Computed values

compound  system  functional  remark  result
a-SiO$_{2}$ (4.1 Si-CH$_{3}$/nm²)  C atom (in CH2O2; bonded to H and 2 O, and to C of the surface) of reacted HCOOH (turned into C2H5O2 (with CH3 from the slab, on Si)), surface coverage 0.69 nm⁻²  r2SCAN ΔSCF on r2SCAN+rVV10 geometries  its lab check passed, but had no case like this; one small patch, and a learned potential made the glass; other products may be lower  E$_{B}$(C 1s) (adsorbate-free surface E$_{vac}$ = 0, calibrated to one experimental line) 293.25 eV
bare Ru(0001) surface  C atom (in C11H13Hf; bonded to H, 2 C and Hf, and to Ru of the surface; one of 2 alike) of reacted HfCp2Me2 (split into C11H13Hf (on Ru) and CH3 (on Ru)), surface coverage 0.99 nm⁻²  RPBE ΔSCF on r2SCAN+rVV10 geometries  its lab check passed, but had no case like this; other products may be lower  C 1s XPS peak position on a Fermi-referenced binding-energy scale calibrated with one measured line 284.56 eV
non-crystalline Al$_{2}$O$_{3}$ carrying 7.2 fluorine atoms per nm² of surface  C atom (bonded to 2 O and C) of intact adsorbed acetic acid, surface coverage 0.90 nm⁻²  PBEsol ΔSCF on r2SCAN+rVV10 geometries  its lab check passed, but had no case like this; one small patch, and a learned potential made the glass; the surface is metastable, as it has a lower form; less sure, as electrons probably drifted into a level that the hole pulls down  E$_{B}$(C 1s) (adsorbate-free surface E$_{vac}$ = 0, calibrated to one experimental line) 296.42 eV
a-HfO$_{2}$ (6.7 OH/nm²)  C atom (bonded to 3 H and C; one of 2 alike) of intact adsorbed AlMe2(OiPr), surface coverage 0.84 nm⁻²  PBEsol ΔSCF on r2SCAN+rVV10 geometries  its lab check passed, but had no case like this; one small patch, and a learned potential made the glass  E$_{B}$(C 1s) (adsorbate-free surface E$_{vac}$ = 0, calibrated to one experimental line) 289.16 eV
bare Mo(110)  C atom (in CH2O; bonded to 2 H and O, and to 2 Mo of the surface) of the adsorbed product of the step OMe* → H2C=O* + H* (earlier: OMe is adsorbed alone), coverage 0.89 per nm²  RPBE ΔSCF on r2SCAN+rVV10 geometries  the product may have lower forms  C 1s XPS peak position on a Fermi-referenced binding-energy scale calibrated with one measured line 285.30 eV
bare CoSi2(111), ending in a Si-Co-Si trilayer  C atom (bonded to 3 H and N; one of 6 alike) of intact adsorbed HfCp(NMe2)3, coverage 0.91 per nm²  r2SCAN ΔSCF on r2SCAN+rVV10 geometries  its lab check passed, but had no case like this  C 1s XPS peak position on a Fermi-referenced binding-energy scale calibrated with one measured line 285.48 eV
bare Ir(111) surface  C atom (bonded to 3 H and Si; one of 2 alike) of intact adsorbed SiMe2(NMe2)2, surface coverage 0.98 nm⁻²  r2SCAN ΔSCF on r2SCAN+rVV10 geometries  its lab check passed, but had no case like this; the hole is probably overscreened in this small cell  C 1s XPS peak position on a Fermi-referenced binding-energy scale calibrated with one measured line 284.35 eV
TiN(111) with a complete O monolayer at the would-be N positions and 1/3 ML of H bound to O  C atom (in C4H12N, which has no bond to the surface; bonded to 3 H and C) of reacted BuNH2 (turned into C4H12N (with H from the slab, with no bond to the surface)), surface coverage 1.08 nm⁻²  r2SCAN ΔSCF on r2SCAN+rVV10 geometries  its lab check passed, but had no case like this; an idealized termination; other products may be lower; the hole is probably overscreened in this small cell; a charge-transfer final state, so the main line may lie higher  C 1s XPS peak position on a Fermi-referenced binding-energy scale calibrated with one measured line 286.32 eV